DFT results

orthorhombic RbBaAuO2 (space group #63) was studied in r²SCAN, where its net magnetic moment μ equals 0.00 μB/atom.